compound	case	theory	remark	TS energy shift, covered minus clean surface, gas-referenced [eV]
HCOOH(a) → COOH(a) + H(a) on the Mo(110) surface with a preadsorbed chlorine density of 8.9 atoms/nm²	1.12 nm² of surface per periodic cell	rev-vdW-DF2	this method missed its lab check on clean surfaces' barriers; the layer rearranges into a higher form than its reference, and a lower one may exist; it binds differently on the clean surface	2.21
reaction Ru(EtCp)(dmpd)* → Ru(cyclo[C(CHCH3)CHCHCHCH])(dmpd)* + H* on Ru(0001) precovered with 1.3 dmpd per nm²	1.59 nm² cell, dmpd: 2,4-dimethylpentadienyl	optB88-vdW//rev-vdW-DF2	the same calculation in rev-vdW-DF2 missed its lab check on clean surfaces' barriers; it binds differently on the clean surface	0.42
IrCl* → Ir* + Cl* on Si-precovered Ir(111) (16.5 Si/nm²)	1.03 nm² of surface per periodic cell	optB88-vdW//rev-vdW-DF2	the same calculation in rev-vdW-DF2 missed its lab check on clean surfaces' barriers; the layer has a lower arrangement that the search missed; the saddle has no imaginary mode on a rigid slab; the surface itself rearranges; counts from the reactant's rearranged layer; the top may be too high, as its layer is in a higher form than the reactant's; the layer is metastable	-2.20
reaction Rh(acac)(cod)* → Rh(cod)* + acac* on Rh(111) precovered with 3.8 NH per nm²	1.57 nm² cell, acac: acetylacetonate, cod: 1,5-cyclooctadiene	r2SCAN+rVV10//rev-vdW-DF2	the same calculation in rev-vdW-DF2 missed its lab check on clean surfaces' barriers; DFT didn't follow the whole path; the slab's lower magnetic state isn't used; the clean surface's value is doubtful	0.72